Simulation summary

We ran RPBE//r²SCAN+rVV10 on the etch step *Al + *OH + HF(g) + HF(g) → *Al-F + HF(g) + H2O(g) (HF turning OH into H2O, with a second HF as the proton's relay) on hydroxylated α-Al2O3(0001), with 15.3 bridging OH per nm² (1.37 nm² cell) (remark: not checked against measurements; a better way to the gas may need less; a surface atom is also pulled from its site) and found that its E_des of both gaseous products is 0.91 eV.